crystal	symmetry	system	theory	remark	surface energy [J/m²]
CaY4Pt5(101) surface	#123	10.2 Å film	r2SCAN meta-GGA	-	1.5
CdSnO3 (cadmium metastannate)	#161	(11-20) surface plane, 5.5 Å film	HSE06 hybrid DFT	-	1.0
Ag9Cu(110) surface	#47	9.3 Å film	HSE06 hybrid DFT	doubtful: it includes the strain energy of another functional's geometry	0.8
MgCd2Te3	Cc	(010) surface, 20.6 Å film	r2SCAN meta-GGA	-	0.3
Mg3Y2Cu	P63/mmc	(10-10) surface, 15.2 Å film	SG4	doubtful: it includes the strain energy of another functional's geometry	1.0
WTi3O8	Immm	(001) surface, 10.0 Å film	HSE06 hybrid DFT	doubtful: it includes the strain energy of another functional's geometry	0.5
ScBiSe3(010) surface	#11	3.9 Å film	r2SCAN meta-GGA	-	0.3
VRh	P4/mmm	(101) surface, 10.8 Å film	MS-B86bl	doubtful: the cells may differ in a second way, such as a distortion that only some of them made, so their differences needn't come from the stated change	2.4
SrScSn	P4/nmm	(100) surface, 7.2 Å film	DFT-LDA	doubtful: it includes the strain energy of another functional's geometry	1.0
Fe4CoGa2	R-3m	(0001) surface, 5.8 Å film	r2SCAN meta-GGA	-	2.0
Sr3In2As4(010) surface	#12	8.7 Å film	GGA-PBEsol	-	0.7
Co2Pt2NiAl	P4mm	(110) surface, 3.8 Å film	GGA-PBEsol	-	2.3
YGa4(100) surface	#74	6.6 Å film	r2SCAN meta-GGA	-	0.9
CaIrGa4	Pmma	(001) surface, 20.7 Å film	GGA-PBEsol	-	1.1
Ti2C (dititanium carbide)	#62	(100) surface plane, 5.0 Å film	GGA-PBEsol	-	2.7
AuSn2Sb(11-20) surface	#160	4.1 Å film	HSEsol	doubtful: it includes the strain energy of another functional's geometry	0.5
ZrTiZnGa	I-4m2	(100) surface, 6.2 Å film	HISS+SOC	doubtful: it includes the strain energy of another functional's geometry	1.8
LaYCu2Si2(11-20) surface	#164	8.3 Å film	AM05	doubtful: it includes the strain energy of another functional's geometry	1.6
Sc2Ni2In(100) surface	#127	7.1 Å film	r2SCAN meta-GGA	-	1.6
Ta2NbIn2Se6(10-11) surface	#155	5.1 Å film	r2SCAN meta-GGA	-	0.7
K3In2Br5(110) surface	#139	9.8 Å film	GGA-PBEsol	-	0.1
MgPt5Al2(100) surface	#139	10.0 Å film	HSE06 hybrid DFT	doubtful: it includes the strain energy of another functional's geometry	1.8
MgSc4C2S(11-20) surface	#187	5.0 Å film	r2SCAN meta-GGA	-	1.7
Sc6WSb2(10-10) surface	#189	19.6 Å film	GGA-PBEsol	-	1.1
Cr2SbTe6(11-20) surface	#162	10.5 Å film	HSE06 hybrid DFT	not the ground state; doubtful: it includes the strain energy of another functional's geometry	0.5
Mg3Pd3Ga2(010) surface	#63	9.9 Å film	GGA-PBEsol	-	1.1
Mo3GeSi5(010) surface	#44	9.6 Å film	r2SCAN meta-GGA	-	2.9
FeIrPt6	I4/mmm	(100) surface, 7.7 Å film	HSE06 hybrid DFT	doubtful: it includes the strain energy of another functional's geometry	2.3
Hf4ZrCo5(101) surface	#123	9.2 Å film	MACE-MPA-0 (machine-learned potential)	-	2.1
Ca2YAg(110) surface	#99	5.2 Å film	r2SCAN meta-GGA	-	0.7
Ba3Ca4(101) surface	#139	9.2 Å film	GGA-PBEsol	-	0.5
SnGeTe2	Cm	(010) surface, 8.6 Å film	SevenNet-l3i5 (machine-learned potential)	-	0.2